Calculations on an isolated pair of neutral S and Xe atoms (lowest electronic state found, relative to the separate atoms) with scalar-relativistic MP2 (remark: not checked against measurements) yield an interaction energy at a separation of 0.9 Å of 242.1 eV, an interaction energy at a separation of 1 Å of 165.8 eV, an interaction energy at a separation of 1.1 Å of 114.4 eV, an interaction energy at a separation of 1.2 Å of 78.39 eV, an interaction energy at a separation of 1.3 Å of 52.90 eV and an interaction energy at a separation of 1.4 Å of 35.14 eV.
With transition-state theory on PBEsol, we obtain for a single Cu adatom at an A step (with a square microfacet) of Ru(0001) (remark: the same calculation in r2SCAN+rVV10 missed its lab check on barriers) a ledge-diffusion hop rate per path along the step bottom at 25 °C of 2900 s⁻¹, a ledge-diffusion hop rate per path along the step bottom at 100 °C of 210000 s⁻¹, a ledge-diffusion hop rate per path along the step bottom at 250 °C of 2.8e+07 s⁻¹ and a ledge-diffusion hop rate per path along the step bottom at 400 °C of 4.3e+08 s⁻¹.
With r²SCAN with HSE06 band edges, we obtain for a Fe substitutional (Fe_Ge) in Ge-I (remark: an unsure finite-size correction; spin-orbit coupling matters here, and is left out; less sure for a partly filled d or f shell; a charge may not be stable; this method missed its lab check) a charge-state transition level (2-/-) referenced to the VBM of 0.72 eV and a charge-state transition level (2-/-) under the CBM of 0.04 eV. In experiments on Ge (Fd-3m), the defect level above the valence band is 0.34 eV (for Fe, double acceptor, first ionisation level) and the defect level below the conduction band is 0.342 eV (for Fe, acceptor -/2-, substitutional, apparent activation energy including 0.050 eV capture barrier, DLTS).
Calculations on the reaction In* + WF6(g) → [1 W in In's place, with 3 F adsorbed]* + InF3(g) at a top In atom (originally bonded to 5 O) on pristine bixbyite In2O3(111) surface (1.78 nm² cell) with rev-vdW-DF2//r²SCAN+rVV10 (remark: not checked against measurements) yield a reaction energy of the conversion of -0.24 eV.
With PBEsol on HSE06 geometries, we obtain for the model's 3 Si atoms bonded to two C, one H and one O in the 3C-SiC in a stack of SiO2 on 3C-SiC(001) (remark: atoms' shifts narrowly missed their lab check; one small model of the interface; the frozen core made Si's shifts 12% too large in test molecules) a mean initial-state Si 2p binding-energy shift (relative to the mean line inside the 3C-SiC) of -0.34 eV, a lowest initial-state Si 2p binding-energy shift (relative to the mean line inside the 3C-SiC) of -0.48 eV and a highest initial-state Si 2p binding-energy shift (relative to the mean line inside the 3C-SiC) of -0.15 eV.
Calculations on Ag migration by the vacancy mechanism in TaN [P-6m2] (on N's site, paired with a vacancy of N) with RPBE on r²SCAN geometries (remark: not checked against measurements; may not be converged with the cell's size; the host rearranges differently round the pair and the lone vacancy) yield an Eb(solute–vacancy), with Eb > 0 for attraction of 1.05 eV.
With DD-r²SCAN, we obtain for the B-H pair (B_Si–H_i) in c-Si (in its lowest form at each charge) an algebraically smallest eigenvalue of Pij, the elastic dipole tensor, in the 0 charge state (positive if the crystal expands) of -6.3 eV, a second-largest principal component of the elastic dipole tensor for charge state 0 (positive if the defect expands the lattice) of -6.3 eV and a largest eigenvalue of the defect force-dipole tensor at charge 0 (positive when the defect expands the lattice) of -0.3 eV.
With DD-PBE0 on HSE06 geometries, we obtain for a substitutional P impurity at the Al site (P_Al) in wurtzite AlN (charge -1, spin 1/2, about Cs symmetry, nucleus: Al with 4 N at 1.87 to 1.94 Å, 3.09 Å from the atom with the most spin, mean of 2 alike) (remark: this charge is never the stable one) a ²⁷Al nuclear quadrupole coupling constant (NQCC) of 3.89 MHz and an atomic spin population (Voronoi partitioning) of 0.005 electrons.
With HSE06, we obtain for the B-N pair (B_Ga–N_i) in wurtzite GaN [P6_3mc, #186] (charge 0, spin 1/2, about Cs symmetry, nucleus: Ga with 4 N at 1.94 to 1.97 Å, 4.28 Å from the atom with the most spin, mean of 2 alike) a ⁶⁹Ga quadrupole coupling constant of 5.29 MHz, an asymmetry of the EFG tensor of 0.63, an atomic spin population (Voronoi partitioning) of 0.003 electrons, a s-projected spin magnetization within the atom's PAW sphere of 0.001 electrons and a p-projected spin magnetization within the atom's PAW sphere of 0.002 electrons.
Calculations on the gas-phase ion-pair formation e⁻ + BCl3(NHMe2) → BCl2(NHMe2)⁺ + Cl⁻ + e⁻ with ωB97M-V//ωB97X-D3(BJ) (remark: not checked against measurements) yield a 0 K thermochemical threshold energy of 6.60 eV.
Calculations on wurtzite ZnO with Cd on 50% of the cation sites (stress-free, one quasi-random Zn24Cd24O48 cell) with r²SCAN+rVV10 (remark: not checked against measurements; the gap is narrow, which makes responses unsure) yield an ε11^S (static, ⊥ c) of 10.85 and a low-frequency dielectric constant for E ∥ c, clamped cell of 11.67.
Calculations on an O atom (of a hydroxyl; neighbours Ga at 1.86 Å (which has 5 O), In at 2.14 Å (5 O); H at 0.982 Å; 0.98 Å from the defect) at interstitial H (charge -1; as a hydroxyl; nearest metals Ga at 2.3 Å, In at 2.8 Å, In at 2.9 Å, In at 3.2 Å and In at 3.3 Å) in non-crystalline InGaZnO4 with HSE06 on r²SCAN geometries (remark: such values missed their lab check; a learned potential made the glass; it may ionize in a larger cell; metals trap two of the electrons, and in HSE06 such forms are almost never as stable as charge +1) yield a ¹⁷O quadrupolar coupling constant C_Q of 6.77 MHz and an asymmetry ηQ of the quadrupole coupling tensor of 0.69.
With HSE06 ΔSCF on r²SCAN+rVV10 geometries, we obtain for a C atom (in C8H25MoN4; bonded to 3 H and N; one of 8 alike) of reacted Mo(NMe2)4 (turned into C8H25MoN4 (with H from the slab, on O)) on amorphous SiO2 with 4.1 OH per nm² (coverage 0.69 per nm²) (remark: its lab check passed, but had no case like this; one small patch, and a learned potential made the glass; the surface is metastable, as it has a lower form; other products may be lower) a C 1s core-level binding energy (CLBE, from the surface's pre-adsorption vacuum level, aligned to one measured peak) of 290.34 eV.
Calculations on the gas-phase protolysis WH2Cp2 + HCl → WH2CpCl + CpH with ωB97X-D3(BJ) yield a W-Cl distance (new bond, first product) of 2.25 Å, a Mayer bond order of the new W-Cl bond in the first product of 1.12, a Hirshfeld partial charge on the W atom of the first product of 0.28 e, a r(H–C) for the bond formed in the second product of 1.11 Å and a second-product Mayer bond order for the newly created H–C bond of 0.92.
With ωB97X-D3(BJ), we obtain for the gas-phase reaction Hf(CH3O)(MeCp)2(CH3) + C6H5OH → Hf(OC6H5)(CH3O)(MeCp)2 + CH4 (second reactant: a molecular model of a phenolic hydroxyl; surface modeled: an oxidised carbon mask, or a resist) an entropy of activation at 298 K with respect to the free reactants (singlet channel, 1 bar standard state) of -202.8 J/(mol K) and a zero-point vibrational energy contribution to the enthalpy of activation from separated reactants along the singlet path of -4.8 kJ mol⁻¹.
Calculations on an isolated pair of neutral Mn and Rh atoms (lowest electronic state found, classical scattering by the repulsive part of the potential, Rh striking Mn at rest, by laboratory energy) with scalar-relativistic r²SCAN (remark: not checked against measurements) yield a nuclear contribution to the stopping cross section at 287 eV of 480 eV Å², a nuclear contribution to the stopping cross section at 862 eV of 932 eV Å², a nuclear contribution to the stopping cross section at 2873 eV of 1780 eV Å² and a nuclear contribution to the stopping cross section at 8619 eV of 2840 eV Å².
With rev-vdW-DF2, we obtain for the elementary step SiI3N(C(CH3)(NCH3))(CH3)* → SiI3* + Me-amd* on the silicon-terminated (111) surface of NiSi2 (Me-amd: N,N'-dimethylacetamidinate) (remark: not checked against measurements; a lower, chelated state may have been missed) a reaction energy relative to isolated adsorbed species, without coadsorbate interactions of -1.51 eV.
With r²SCAN + T-matrix and Boltzmann transport, we obtain for a substitutional Cd impurity at the Zn site (Cd_Zn) in zinc-blende ZnTe (neutral) (remark: this method missed its lab check; a lower structure may have been missed; this charge state may not be the stable one) a defect density required to reduce the lattice thermal conductivity by 10% at 300 K of 4e+19 cm^-3 and a defect density required to reduce the lattice thermal conductivity by 50% at 300 K of 7.3e+20 cm^-3.
Calculations on 4H-SiC(0001), with one OH on each top Si atom, after replacing 6.1 OH per nm² by F (0.98 nm² cell) with r²SCAN+rVV10 (remark: on the hexagonally stacked one of this polytype's two terraces; the starting surface has a lower form) yield a number of severed backbonds in the slab cell of 0.0.
With LAK on r²SCAN geometries, we obtain for an In atom (bonded to 6 O; 3.47 Å from the defect) at interstitial H (charge +1; as a hydroxyl; nearest metals Ga at 2.3 Å, Ga at 2.5 Å, Ga at 2.6 Å, In at 2.7 Å and In at 3.5 Å) in amorphous multicomponent oxide with In, Ga and Zn cations in a mole ratio of 2:2:1 (remark: such values missed their lab check, which had only other elements; a learned potential made the glass; includes a lasting rearrangement of the glass) an indium-115 quadrupolar coupling C_Q of -198 MHz.
With r²SCAN-D4//ωB97X-D3(BJ), we obtain for gaseous MoMeF4⁻ (triplet, anion of: tetrafluoro(methyl)molybdenum) (remark: the singlet is spin-contaminated, so the true gap is probably about twice this) a ΔE_elec(singlet − triplet) of 0.44 eV.
With PBE0-D3(BJ)//ωB97X-D3(BJ), we obtain for the dissociative attachment process e + WSCl → S + WCl⁻ in the gas phase (remark: not checked against measurements) a 0 K thermochemical threshold energy of 4.13 eV.
Calculations on a substitutional Y impurity at the Hf site (Y_Hf) in monoclinic HfO2 [P2_1/c, #14] (charge +1, spin 1, about C1 symmetry) with HSE06 (remark: a lower, rearranged state exists) yield an integrated spin density summed over all Hf sites of -0.07 electrons, an integrated spin density summed over all O sites of 2.08 electrons and an integrated spin density summed over all Y sites of 0.00 electrons.
With r2SCAN, we obtain for an O atom (neighbours Zn at 2.03 Å (which has 4 O), In at 2.18 Å (5 O), In at 2.19 Å (5 O), In at 2.21 Å (5 O); 2.37 Å from the defect) at an O vacancy holding two H (charge +1; as two H on metals; the missing O was bonded to 3 In and 1 Zn; nearest metals In at 2.0 Å, Zn at 2.1 Å, In at 2.3 Å, In at 2.5 Å and Zn at 3.6 Å) in amorphous multicomponent oxide with In, Ga and Zn cations in a mole ratio of 2:1:2 (remark: a learned potential made the glass; the structure isn't a minimum in HSE06; this form is never the stable one in HSE06) a contact hyperfine parameter for O-17 of -24.8 MHz, a principal ¹⁷O hyperfine coupling constant of smallest magnitude of -10.2 MHz, a ¹⁷O hyperfine principal value (intermediate in magnitude) of -10.3 MHz and a principal ¹⁷O hyperfine coupling constant of largest magnitude of -53.9 MHz.